First-principles data

formula	symmetry	system	theory	remark	result
amorphous Si3N4 with 4.3 NH2 and 4.3 NH per nm²	-	reaction Ru(tmm)(CO)3 → Ru(tmm)(CO)2* + CO (Ru(tmm)(CO)3 = tricarbonyl(trimethylenemethane)ruthenium) at a full inhibitor layer of HCOOH (bound by HCOOH + NH2* → CHO2* + NH3; 4.3 per nm²), less one molecule per cell,, 1.16 nm² cell, gas at 10 Pa	transition-state theory on optB88-vdW//r2SCAN+rVV10	not checked against measurements; an unconfirmed saddle; its edge-sharing tetrahedra may be unusually reactive; one patch of a glass that a learned potential made; the slab has a lower form; with estimated vibrations	log10 of the rate constant of the reaction from the adsorbed state in s⁻¹ (250 °C) -1.3
sapphire (Al$_{2}$O$_{3}$)	-	cobalt atom occupying an aluminum lattice site (CoAl), 1 × 10^20 defects per cm^3, each with charge -1 and 3 unpaired electrons, no scattering by free carriers, mean over crystal directions	PBEsol (partly with r2SCAN force constants) + T-matrix and Boltzmann transport	the same calculation in r2SCAN missed its lab check on dopants that give free carriers; the defect's scattering is probably a little low; leaves out scattering by the defect's spin or reorientation	lattice thermal conductivity at 300 K (with only the defect's force-constant change) 33.8 W/(m K)
P63mc phase of GaN incorporating 1.2×10²¹ Sn atoms per cm³ in place of 2.78% of its Ga atoms	-	periodic charge-neutral doping, pristine r2SCAN lattice constants, SOC not included	DFT (r2SCAN)	not checked against measurements	Fermi level above the conduction band edge 1.256 eV
gas-phase ion-pair formation e⁻ + SiH2(OMe) → SiH(OMe)⁺ + H⁻ + e⁻	-	-	ωB97M-V//ωB97X-D3(BJ)	not checked against measurements	thermochemical threshold energy at 0 K 9.84 eV
underdense amorphous InGaZnO$_{4}$ of density 5.24 g/cm³	-	In atom (neighbours O at 2.12, 2.14, 2.16, 2.16, 2.25 and 2.33 Å; nearest metal Ga at 3.08 Å; 4.63 Å from the defect) at an O vacancy (charge +1; the missing O was bonded to 1 In, 1 Ga and 1 Zn; nearest metals Ga at 1.7 Å, In at 2.2 Å, Zn at 3.0 Å, Zn at 3.4 Å and Zn at 3.8 Å)	LAK on r2SCAN geometries	not checked against measurements; a learned potential made the glass; the isotropic part lacks core polarization; this form is never the stable one in HSE06	isotropic ¹¹⁵In hyperfine coupling -22.4 MHz; principal ¹¹⁵In hyperfine value (smallest in size) -22.1 MHz; principal ¹¹⁵In hyperfine value (middle in size) -22.1 MHz; principal ¹¹⁵In hyperfine value (largest in size) -22.9 MHz
amorphous In-Ga-Zn-O (In:Ga:Zn = 2:1:3)	-	In atom (neighbours O at 2.02, 2.06, 2.08, 2.12 and 2.65 Å; nearest metal Zn at 2.88 Å; 4.08 Å from the defect) at an O vacancy (charge +1; the missing O was bonded to 3 In and 1 Zn; nearest metals Zn at 1.9 Å, In at 2.1 Å, In at 2.6 Å, In at 2.6 Å and In at 3.2 Å)	DFT (r2SCAN)	not checked against measurements; a learned potential made the glass; it may ionize in a larger cell; this method's Ga and In couplings were 30 to 70% too small in two measured radicals; the isotropic part lacks core polarization; this form is never the stable one in HSE06	isotropic ¹¹⁵In hyperfine coupling 44.4 MHz; principal ¹¹⁵In hyperfine value (smallest in size) 43.1 MHz; principal ¹¹⁵In hyperfine value (middle in size) 43.4 MHz; principal ¹¹⁵In hyperfine value (largest in size) 46.7 MHz
cleavage of the InCl–NH$_{3}$ bond in gas-phase InCl(NH$_{3}$)	-	-	B2GP-PLYP-D3(BJ)//ωB97X-D3(BJ)	not checked against measurements	bond dissociation energy at 0 K 0.44 eV
reaction Al(iPr-amd)* → Al* + iPr-amd* on Al-terminated θ-CuAl2(001)	-	iPr-amd: N,N'-diisopropylacetamidinate	r2SCAN+rVV10//rev-vdW-DF2	this method puts whole depositions too far uphill	reaction energy (each species adsorbed separately) -0.20 eV
product complex of the gas-phase reaction HfCpCl3 + Si(CH3)(OSiH3)3 → Hf(CH3)Cl3 + Si(OSiH3)3(cyclo[CHCHCHCHCH])	-	singlet; second reactant: a molecular model of a methyl; surface modeled: a low-k organosilicate	PW6B95-D3(BJ)//ωB97X-D3(BJ)	not checked against measurements	enthalpy at 298 K relative to the separated reactants 132.0 kJ/mol
breaking of the Ge-Si bond in a cluster model of SiGe, GeH(SiH$_{3}$)$_{2}$-SiH$_{3}$, on reaction with OH⁻ in the aqueous phase	-	microsolvated by 3 additional H2O, c(etchant) = 1 mol/L, direct path without an adduct	ωB97M-V/SMD//B3LYP-D4	this method missed its lab check	electronic energy of the reactant complex relative to the separated reactants -23.4 kJ/mol; electronic energy of the intermediate relative to the separated reactants (with the bond broken and a new group on the center) 53.6 kJ/mol; electronic energy of the second transition state relative to the separated reactants (H transfer) 77.5 kJ/mol; electronic energy of the product complex relative to the separated reactants -13.3 kJ/mol
cluster of 6 Rh atoms on α-cristobalite SiO$_{2}$(101) terminated by 2.4 OSi(CH3)3 and 2.4 OH groups per square nanometer	-	most stable isomer lying flat on the surface	r2SCAN+rVV10	may include a change of the surface itself; an atom lies within the surface; the flat form isn't level	shortest Rh-Rh distance within the cluster 2.33 Å; shortest distance to a surface H atom 1.90 Å; net Bader charge on the cluster 0.16 e; net Hirshfeld spin moment on the cluster 5.7 μB; adhesion energy against the free cluster frozen in this shape (positive if bound) 2.47 eV
aqueous oxidation of the Si-C bond of Si(OH)3-CH3 (a cluster model of a low-k organosilicate) by H2O2 with F⁻	-	microsolvated by 3 additional waters, 1 M etchant with its components preassociated, oxidation via a stepwise route	r2SCAN-D4/SMD//B3LYP-D4	this method missed its lab check; the change with temperature is unreliable	log10 of the Eyring rate per bond in s⁻¹ (80 °C, 1 mol/L of preassociated etchant) -4.2
gas-phase reaction Co(MeCp)(cod) → Co(cod) + MeCp	-	cod: 1,5-cyclooctadiene	a collision-limit estimate on ωB97M-V//PBE0-D3(BJ)	not checked against measurements; unsure, as CCSD(T) disagrees; spin-contaminated	log10 of an upper bound on the high-pressure rate constant in s⁻¹ (200 °C) -20.1; log10 of an upper bound on the high-pressure rate constant in s⁻¹ (300 °C) -12.9; log10 of an upper bound on the high-pressure rate constant in s⁻¹ (400 °C) -7.8
a single Al adatom at an A step (with a square microfacet) of Ru(0001)	-	-	transition-state theory on r2SCAN+rVV10 with PBEsol's prefactor	this method missed its lab check on barriers; the slab's magnetism may be an artefact	rate per path of hopping along the step's foot (25 °C) 21 s⁻¹; rate per path of hopping along the step's foot (100 °C) 4200 s⁻¹; rate per path of hopping along the step's foot (250 °C) 1.8e+06 s⁻¹; rate per path of hopping along the step's foot (400 °C) 5.2e+07 s⁻¹
a free-standing (211) film of 5 cation layers cut from antipolar orthorhombic (Pbca) Hf0.5Zr0.5O2	-	indexed on a 10.0 × 5.2 × 5.1 Å cell, Hf and Zr in alternate planes, with 8 H2O taken up on each face per 90 Å² cell	r2SCAN on r2SCAN+rVV10 geometries	not checked against measurements	energy relative to the bulk monoclinic (P21/c) phase and free H2O at 0 K -36.9 meV per cation; energy of the crystal that it was cut from relative to the bulk monoclinic (P21/c) phase 40.9 meV per cation
monoclinic (P21/c) ZrO2 with Be on 3.12% of the cation sites and compensating vacancies on 1.56% of the O sites	-	stress-free, one quasi-random Zr31BeO63 cell	DFT (PBEsol)	not checked against measurements	shortest edge of the pseudocubic cell 5.122 Å; middle edge of the pseudocubic cell 5.200 Å; longest edge of the pseudocubic cell 5.305 Å
gas-phase dissociative ionization e⁻ + NMe → N⁺ + CH3 + 2 e⁻	-	-	ωB97M-V//ωB97X-D3(BJ)	not checked against measurements	thermochemical threshold energy at 0 K 17.76 eV
Al(CH$_{3}$)BrCl on Al-terminated Al$_{3}$Ta(110)	-	-	rev-vdW-DF2	this method missed its lab check on binding energies	harmonic free energy of adsorption at 10 Pa (200 °C) -0.70 eV; harmonic free energy of adsorption at 10 Pa (300 °C) -0.43 eV; harmonic free energy of adsorption at 10 Pa (400 °C) -0.16 eV
wurtzite AlN with Mg on 6.25% of the cation sites and compensating vacancies on 2.08% of the N sites	-	stress-free, one quasi-random Al45Mg3N47 cell	hybrid DFT (HSE06)	-	longitudinal sound speed along c at open circuit 10.76 km/s
gas-phase reaction Hf(CH3)2Cp2 + C6H5OH → Hf(OC6H5)(CH3)Cp2 + CH4	-	second reactant: a molecular model of a phenolic hydroxyl; surface modeled: an oxidised carbon mask, or a resist	ωB97X-D3(BJ)	-	activation entropy at 298 K and 1 bar (from separated reactants, singlet path) -211.6 J/(mol K); zero-point contribution to the activation enthalpy (from separated reactants, singlet path) 2.0 kJ/mol
scission of surface-bound CCCC into surface-bound CCC and a carbon adatom on Mo(321)	-	-	RPBE//rev-vdW-DF2	the saddle has no imaginary mode on a rigid slab	activation barrier from the adsorbed reactant 1.05 eV
the gas-phase reaction SnMe3(NiPr2) → SnMe3 + NiPr2	-	-	ωB97M(2)//PBE0-D3(BJ)	not checked against measurements	bond dissociation enthalpy at 298 K 267.8 kJ/mol
the gas-phase reaction Hf(NMe2)(OiPr)3 → Hf(NMe2)(OiPr)2 + OiPr	-	-	r2SCAN-D4//PBE0-D3(BJ)	not checked against measurements	bond dissociation enthalpy at 298 K 473.1 kJ/mol
gaseous c-C4H2F6	-	name: 1,1,2,2,3,3-hexafluorocyclobutane	B2GP-PLYP-D3(BJ)//ωB97X-D3(BJ)	not checked against measurements	adiabatic ionization energy (the cation is rearranged) 10.77 eV
2H-WS2	P63/mmc	Ba on W's site	r2SCAN+rVV10	this charge state isn't settled	distance from the Ba atom to its nearest neighbour, S (charge 0) 2.64 Å; displacement of the Ba atom from the lattice site (charge 0) 0.77 Å
insertion SiCl$_{4}$(g) + SiCl$_{2}$(g) → Si$_{2}$Cl$_{6}$(g)	-	-	transition-state theory with Eckart tunneling on ωB97M-V//ωB97X-D3(BJ)	this method missed its lab check on rates; may be far slower at low pressure	log10 of the reaction probability per collision (100 °C, high-pressure limit) -13.4; log10 of the reaction probability per collision (200 °C, high-pressure limit) -11.7; log10 of the reaction probability per collision (300 °C, high-pressure limit) -10.6; log10 of the reaction probability per collision (400 °C, high-pressure limit) -9.8
hydroxylated m-HfO$_{2}$($\bar{1}$11) with 2.3 terminal OH, 2.3 bridging OH and 2.3 H$_{2}$O per nm²	-	surface O atom (bonded to H and Hf; accepting 2 H bonds from O; 0.3 Å below the surface's top heavy atom; one of 3 alike)	r2SCAN ΔSCF on r2SCAN+rVV10 geometries	its lab check passed, but had no case like this	core-level O 1s binding energy (from the vacuum level, calibrated to one measured line) 535.97 eV; core-level O 1s binding-energy shift (relative to the substrate's own line) 1.23 eV; initial-state part of the O 1s shift (relative to the substrate's own line) 0.13 eV; final-state (screening) part of the O 1s shift (relative to the substrate's own line) 1.10 eV
the aqueous cleavage of the Si-N bond of Si(NH2)2-NH in the ring Si(NH2)2NH(SiH2NH) (a cluster model of silicon nitride) by water	-	3 further explicit waters, in pure water, a second alternative to the lowest path found, associative path	PBE0-D3(BJ)/SMD//B3LYP-D4	this method missed its lab check; ωB97M-V's Si-N barriers are far below those from measured etch rates	Gibbs energy barrier at 25 °C (largest rise from the reactants or any minimum reached first) 62.0 kJ/mol
PH$_{3}$ on Si-terminated CoSi$_{2}$(111)	-	-	RPBE//rev-vdW-DF2	the same calculation in rev-vdW-DF2 missed its lab check on binding energies	harmonic free energy of adsorption at 10 Pa (200 °C) 0.53 eV; harmonic free energy of adsorption at 10 Pa (300 °C) 0.77 eV; harmonic free energy of adsorption at 10 Pa (400 °C) 1.01 eV
the gas-phase reaction SiH3(SMe) → SiH3 + SMe	-	-	a collision-limit estimate on r2SCAN-D4//PBE0-D3(BJ)	not checked against measurements	log10 of an upper bound on the high-pressure rate constant in s⁻¹ (200 °C) -18.6; log10 of an upper bound on the high-pressure rate constant in s⁻¹ (300 °C) -12.3; log10 of an upper bound on the high-pressure rate constant in s⁻¹ (400 °C) -7.8
HfSiO4	I41/amd	interstitial H, charge +1, atom: Hf with 8 O at 2.04 to 2.29 Å and 1 H at 2.53 Å, 2.5 Å from the defect	DFT (r2SCAN)	-	Bader charge of Hf (ground state) 2.72 e; change in the Bader charge of Hf (from the perfect crystal) -0.02 e
sphalerite ZnSe	-	magnesium atom occupying a zinc lattice site (MgZn), uncharged	DFT (PBEsol)	-	on-site force constant of Mg (in any direction) 6.6 eV/Å²